Simulation summary

DFT-LDA predicts that an H-type WSe2/MoSe2 heterobilayer with AbA/BaB stacking (bottom/top) (sites lettered from the bottom, anions in capitals, strained to a common lattice, in an applied vertical field D/ε0, positive upward, atoms held fixed, steps are vacuum above minus below, without the applied field's own drop) (remark: not checked against measurements) has an electrostatic potential step at 2 V/nm of 2203.0 mV.